Simulation summary

Compound; Theory; Lattice thermal conductivity at 300 K, averaged over x, y and z [W m-1 K-1]; κl,avg (300 K, no isotope scattering) [W m-1 K-1]; observed
B1 SrO; PET-OMat-S (machine-learned potential); 9.520; 9.546; thermal conductivity = 5 W/(m K) (cubic, 293 K)